Computed values

According to PBEsol, harmonic, tetragonal NaCuSe [P4/nmm] (element: Cu) has a Cu RMS thermal displacement per Cartesian direction at 298 K from PBEsol of 0.164 angstrom.